formula  space group  case  functional  DOS within ~0.4 eV of EF [states/eV per atom]
Sc4CNO2  I4/mmm  V_Sc^{0} (next to 2 C, 2 N and 2 O), 40-site supercell  DFT-HSE06  0.110
NbMo11Al4  Amm2  Nb_Mo^{0} (site 1 of 6), 32-site supercell  DFT-HSE06  0.305
ordered Si0.5Sn0.375Ge0.125  P-43m  C_Ge, 1/4 substitution  DFT-PBEsol  0.084
ordered W0.25Mo0.75S0.5Te1.5  Pm  -  OFR2  0.335